DFT results

| compound | system | method | remark | lower limit of log10 of the uptake rate on Cu(111) over that on bare HfO2 (150 °C) | lower limit of log10 of the uptake rate on Cu(111) over that on bare HfO2 (250 °C) | lower limit of log10 of the uptake rate on Cu(111) over that on bare HfO2 (350 °C) | upper limit of log10 of the uptake rate on Cu(111) over that on bare HfO2 (150 °C) | upper limit of log10 of the uptake rate on Cu(111) over that on bare HfO2 (250 °C) | upper limit of log10 of the uptake rate on Cu(111) over that on bare HfO2 (350 °C) |
|---|---|---|---|---|---|---|---|---|---|
| bare Cu(111) versus bare amorphous HfO2 | initial uptake of HfCl4 with no inhibitor, precursor at 10 Pa | transition-state theory on optB88-vdW//r²SCAN+rVV10 (no better than guessing on published processes) | r2SCAN+rVV10 missed its lab check on sticking probabilities; first steps on ideal surfaces, not a film's selectivity; one patch of a glass that a learned potential made; the limits are for a further step that takes 1 s or no time; this approach missed its lab check on selectivity; uptake on bare HfO2 may be too high | -8.1 | -9.6 | -10.6 | 0.0 | 0.0 | 0.0 |